{"compound": "Sn5Au", "space_group": "Cmmm", "system": "197Au Mössbauer spectroscopy", "method": "r²SCAN", "QS(Au) [mm/s]": 0.50, "EFG tensor eigenvalue Vzz for Au [×10²¹ V/m²]": 4.67, "asymmetry parameter of the electric field gradient at Au": 0.23}
{"compound": "a-Al0.8Zn0.2O1.4 on GaN", "method": "r²SCAN", "remark": "a learned potential made the glass", "gate insulator density ρ_ins [g/cc]": 3.286, "optical dielectric constant of the insulator": 2.785}
{"compound": "Mg2MnTe3", "space_group": "Cc", "method": "r2SCAN+rVV10", "rms atomic displacement of magnesium per Cartesian direction at 0 K [Å]": 0.064, "rms atomic displacement of manganese per Cartesian direction at 0 K [Å]": 0.053, "rms atomic displacement of tellurium per Cartesian direction at 0 K [Å]": 0.044}
{"compound": "ordered Co3Ge0.5Si0.5", "space_group": "P4/mmm", "method": "r²SCAN", "avg. Bader charge (Ge) [e]": -0.06, "avg. Bader charge (Si) [e]": 0.22}
{"compound": "MnMg2N3", "space_group": "Cmc21", "method": "r2SCAN + spin-orbit coupling", "MAE/V [MJ/m³]": 0.087, "E_MAE [meV per magnetic atom]": 0.038}
{"compound": "AgZnPO4", "space_group": "P21/c", "system": "at 300 K", "method": "r²SCAN", "a-axis phonon thermal conductivity κph [W/(m·K)]": 0.86, "κph ∥ b [W/(m·K)]": 1.0}
{"compound": "YCuS2", "space_group": "P212121", "method": "GW (G0W0 from r2SCAN)", "calculated min. direct gap [eV]": 2.25, "bandgap calculated with spin–orbit coupling (SOC) [eV]": 2.24, "calculated smallest direct gap including spin–orbit coupling (SOC) [eV]": 2.24}
{"compound": "BiNbO4(010)/SiO2(101) [P41212] interface", "method": "r2SCAN+rVV10", "interface separation energy [J/m2]": 0.96, "interface dipole (ID) [eV]": -0.62}
{"compound": "Pd6AuGe", "space_group": "P4/mmm", "system": "197Au Mössbauer spectrum", "method": "r²SCAN", "QS(Au) [mm/s]": 0.49, "EFG tensor eigenvalue Vzz for Au [×10²¹ V/m²]": 4.60, "asymmetry parameter of the electric field gradient at Au": 0.00}
{"compound": "Cu2AuGe4", "space_group": "C2/m", "method": "r²SCAN", "EFG tensor eigenvalue Vzz for Au [×10²¹ V/m²]": -13.7, "asymmetry parameter of the electric field gradient at Au": 0.06, "unsigned quadrupole coupling constant (QCC) of Au [MHz]": 182, "highest nuclear quadrupole resonance frequency of gold [MHz]": 90.9}
{"compound": "AuCa2SrBa", "space_group": "P4/mmm", "method": "r²SCAN", "EFG tensor eigenvalue Vzz for Au [×10²¹ V/m²]": 4.74, "asymmetry parameter of the electric field gradient at Au": 0.00, "unsigned quadrupole coupling constant (QCC) of Au [MHz]": 62.7, "highest nuclear quadrupole resonance frequency of gold [MHz]": 31.4}
{"compound": "Ta3Ba2CsO10", "space_group": "P4/mmm", "system": "potassium on the barium site, under the most favorable growth conditions for the defect", "method": "r2SCAN with HSE06 band edges", "remark": "further charges may be stable", "ΔHf (EF = E_VBM + Eg/2) [eV]": 0.77}
{"compound": "IrRuFeGe", "space_group": "F-43m", "method": "r²SCAN", "bulk modulus K [GPa]": 244}
{"compound": "Co3Y2", "space_group": "Immm", "method": "r2SCAN + spin-orbit coupling", "MAE/V [MJ/m³]": 0.50, "E_MAE [meV per magnetic atom]": 0.092}
{"compound": "V2O5(001)/InN(0001)A interface", "method": "r2SCAN+rVV10", "interface dipole (ID) [eV]": 2.38}
{"compound": "a-As46Te54", "method": "r²SCAN", "total dielectric constant (electronic + ionic)": 20.262}
{"compound": "PtTiSi", "space_group": "F-43m", "system": "CB electrons", "method": "HSE06 + spin-orbit coupling", "absolute Seebeck coefficient S(T = 300 K) at doping level N = 1e+18 cm⁻³ [uV/K]": -525, "absolute Seebeck coefficient S(T = 300 K) at doping level N = 1e+19 cm⁻³ [uV/K]": -329, "absolute Seebeck coefficient S(T = 300 K) at doping level N = 1e+20 cm⁻³ [uV/K]": -149, "absolute Seebeck coefficient S(T = 300 K) at doping level N = 1e+21 cm⁻³ [uV/K]": -64}
{"compound": "HgRb2CsF6", "space_group": "P21/c", "method": "r²SCAN", "EFG tensor eigenvalue Vzz for Hg [×10²¹ V/m²]": -19.9, "asymmetry parameter of the electric field gradient at Hg": 0.07, "unsigned quadrupole coupling constant (QCC) of Hg [MHz]": 187, "highest nuclear quadrupole resonance frequency of mercury [MHz]": 93.4}
{"compound": "tetragonal yttrium oxyfluoride", "space_group": "P4/nmm", "system": "vanadium on the yttrium site", "method": "DD-RSH-CAM", "E_CBM - E(−/0) [eV]": 3.23}
{"compound": "Pt2CoNb", "space_group": "Pmmn", "method": "r2SCAN + spin-orbit coupling", "Nb orbital moment for magnetization along the b axis [μ_B]": -0.002, "Pt orbital moment for magnetization along the b axis [μ_B]": 0.017, "m_orb(Nb) for M ∥ c [μ_B]": -0.018, "m_orb(Pt) for M ∥ c [μ_B]": 0.016}
{"compound": "CuPtPd4", "space_group": "P2/m", "method": "r²SCAN", "EFG tensor eigenvalue Vzz for Pt [×10²¹ V/m²]": -3.71, "asymmetry parameter of the electric field gradient at Pt": 0.84}
{"compound": "BaC8", "space_group": "P6/mmm", "method": "r²SCAN", "VLT (10 nm film) [%]": 68}
{"compound": "ZrY2CaO6", "space_group": "R3", "system": "cobalt on the zirconium site, under the most favorable growth conditions for the defect", "method": "r2SCAN with HSE06 band edges", "remark": "further charges may be stable", "formation energy (charge +3, Fermi level at VBM) [eV]": -0.06, "formation energy (charge +2, Fermi level at VBM) [eV]": -0.64, "formation energy (charge +1, Fermi level at VBM) [eV]": 0.23}
{"compound": "Ga3IrNi2Hf3", "space_group": "P-62m", "method": "r²SCAN", "EFG tensor eigenvalue Vzz for Hf [×10²¹ V/m²]": -3.44}
{"compound": "Ba2OSe", "space_group": "Pmn21", "system": "F on Se's site", "method": "r2SCAN+rVV10 with HSE06 band edges", "remark": "further charges may be stable", "E_CBM - E(0/+) [eV]": 0.13}
{"compound": "Ga2CoY6", "space_group": "P-62m", "method": "r2SCAN + spin-orbit coupling", "MAE/V [MJ/m³]": 0.49, "E_MAE [meV per magnetic atom]": 0.70, "net spin magnetization [T]": 0.11}
{"compound": "GaCdCuS3", "space_group": "Cm", "system": "nitrogen on the sulfur site, on the 2a site, fractional coordinates 0.15, 0, 0.87", "method": "HSE06", "remark": "further charges may be stable", "E(−/0) - E_VBM [eV]": 0.07, "E_CBM - E(−/0) [eV]": 1.35}
{"compound": "ordered Hg0.5Cd0.5Te", "space_group": "Cm", "system": "cadmium vacancy defect, on the 2a site, fractional coordinates 0.75, 0, 0.25", "method": "HSE06", "remark": "further charges may be stable", "E(0/2+) - E_VBM [eV]": 0.09, "E_CBM - E(0/2+) [eV]": 0.64}
{"compound": "AuNb3C2", "space_group": "P63/mmc", "method": "r²SCAN", "EFG tensor eigenvalue Vzz for Au [×10²¹ V/m²]": -30.5, "asymmetry parameter of the electric field gradient at Au": 0.00, "unsigned quadrupole coupling constant (QCC) of Au [MHz]": 404, "highest nuclear quadrupole resonance frequency of gold [MHz]": 202}
{"compound": "CrNa2RbF8", "space_group": "P-1", "method": "r2SCAN+U", "Cr local moment [μ_B]": 1.62}
{"compound": "IrLa4Si", "space_group": "P21/m", "system": "193Ir Mössbauer spectroscopy", "method": "r²SCAN", "QS(Ir) [mm/s]": -4.16, "EFG tensor eigenvalue Vzz for Ir [×10²¹ V/m²]": -23.8, "asymmetry parameter of the electric field gradient at Ir": 0.91}
{"compound": "RhBa2N", "space_group": "P4/mmm", "method": "r2SCAN+rVV10", "interstitial electron count per f.u.": 0.07}